Calculated properties

Calculations on orthorhombic AlB₃N₄ in No. 44 (at a pressure of 1 GPa) with revPBE+D3(BJ) yield an average electron effective mass of 0.60 mₑ.
Calculations on Ge3SiO8 in C2 (+2% biaxial strain in the (001) plane) with r2SCAN meta-GGA yield an average electron effective mass of 0.50 mₑ.
Calculations on orthorhombic AgGaSeS in No. 24 (biaxial ε_∥ = -2%, (001) plane) with DFT-LDA yield an average electron effective mass of 0.07 mₑ.
With r²SCAN+D4, we obtain for In2SeS in P-6m2 an average electron effective mass of 0.14 mₑ.
With DFT (PBEsol), we obtain for Ge3Si11 in R3m (+0.5% uniaxial strain along [0001]) (remark: doubtful: the gap is so narrow that the bands may be inverted) an average electron effective mass of 0.27 mₑ.
With DFT (PBEsol), we obtain for CsRbAg4I6 in Amm2 an average electron effective mass of 0.26 mₑ.
With r²SCAN+rVV10, we obtain for Li2CaGeO4 in I-42m (-0.5% biaxial strain in the (001) plane) an average electron effective mass of 0.48 mₑ.
Calculations on orthorhombic TaNbSe₅ in No. 25 with DFT (PBE) yield an average electron effective mass of 1.07 mₑ.
With DFT-LDA, we obtain for FeAsS in P21/c (-3% biaxial strain in the (100) plane, other dimensions held) an average electron effective mass of 2.32 mₑ.
With vdW-DF-cx, we obtain for tetragonal SnWO₅ in No. 107 an average electron effective mass of 0.87 mₑ.
With SCAN, we obtain for orthorhombic CaTiO₃ in No. 38 an average electron effective mass of 0.71 mₑ.
Calculations on rhombohedral YAlO₃ in No. 155 with optB86b-vdW yield an average electron effective mass of 0.49 mₑ.
Calculations on orthorhombic HfWO₅ in No. 31 with r2SCAN meta-GGA yield an average electron effective mass of 0.77 mₑ.
With revPBE+D3(BJ), we obtain for rhombohedral ordered InP₀.₅As₀.₅ in No. 160 (remark: doubtful: the gap is so narrow that the bands may be inverted) an average electron effective mass of 0.03 mₑ.
Calculations on tetragonal Te₃MoO₁₂ in No. 75 (lattice fixed to that of W₃MoO₁₂) with r2SCAN meta-GGA yield an average electron effective mass of 0.70 mₑ.
Calculations on orthorhombic Si₂CO₆ in No. 21 with DFT (PBEsol) yield an average electron effective mass of 0.54 mₑ.
With r2SCAN meta-GGA, we obtain for Li3AsO4 in Pmn21 an average electron effective mass of 0.62 mₑ.
Calculations on tetragonal ordered W₀.₇₅Mo₀.₂₅O₃ in No. 75 (biaxial ε_∥ = -3%, (001) plane) with r²SCAN+rVV10 (remark: doubtful) yield an average electron effective mass of 0.30 mₑ.
Calculations on orthorhombic Ge₂ZrTiO₆ in No. 25 with DFT (PBE) yield an average electron effective mass of 0.51 mₑ.
With PBE+D3+U, we obtain for tetragonal SnZnO₂ in No. 99 (remark: doubtful) an average electron effective mass of 0.52 mₑ.
Calculations on hexagonal ordered W₀.₅Mo₀.₅Se₂ in No. 187 (biaxial ε_∥ = +0.5%, (0001) plane) with GFN1-xTB (tight binding) yield an average electron effective mass of 1.02 mₑ.
With r²SCAN+rVV10, we obtain for tetragonal SrMgO₂ in No. 123 an average electron effective mass of 0.30 mₑ.
With RPBE, we obtain for rhombohedral LiAsO₃ in No. 167 (+1.5% biaxial strain in (0001), no Poisson relaxation) an average electron effective mass of 0.45 mₑ.
Calculations on orthorhombic Ba₃SrSn₂O₈ in No. 38 with DFT (PBEsol) yield an average electron effective mass of 0.38 mₑ.
With DFT (PBEsol), we obtain for monoclinic KLaSiS₄ in No. 11 (-1.5% uniaxial deformation along [100], cell otherwise fixed) an average electron effective mass of 1.38 mₑ.
With PBE+D3(BJ), we obtain for orthorhombic ordered W₀.₇₅Mo₀.₂₅S₂ in No. 25 (remark: doubtful) an average electron effective mass of 0.61 mₑ.
With DFT (PBE), we obtain for trigonal Ga₅AlPAs₅ in No. 156 (+1.5% axial strain in the [11̄00] direction) an average electron effective mass of 0.04 mₑ.
Calculations on ScGa3O6 in Cm (+3% biaxial strain in the (001) plane) with r2SCAN meta-GGA yield an average electron effective mass of 0.31 mₑ.
With DFT (PBEsol), we obtain for Li2Si2O5 in Ccc2 an average electron effective mass of 0.55 mₑ.
Calculations on orthorhombic CsInOS in No. 25 with PW91 yield an average electron effective mass of 0.29 mₑ.
With DFT (PBE), we obtain for rhombohedral Sc₂InAlN₄ in No. 166 (biaxial ε_∥ = +2.4%, (0001) plane) an average electron effective mass of 0.54 mₑ.
With AM05, we obtain for tetragonal Pb₃SnTe₄ in No. 123 (+2.4% biaxial strain in (001), no Poisson relaxation) an average electron effective mass of 0.13 mₑ.